| compound | symmetry | method | birefringence | refractive index |
|---|---|---|---|---|
| Zn3Mo2O9 | #11 | r2SCAN, of the electrons alone, at long wavelengths | 0.052 | 1.867 |